We ran RPBE on a single Ru adatom on Ni(111) under 1.5% of biaxial tension and found that its distance to the nearest Ni atom (at its lowest site) is 2.35 Å, its height above the clean surface's outermost atom (at its lowest site) is 1.78 Å, its Bader charge (at its lowest site) is 0.03 e, its magnitude of its Hirshfeld spin moment (at its lowest site) is 2.42 μB and its energy in the hcp hollow less that in the fcc hollow is -0.041 eV.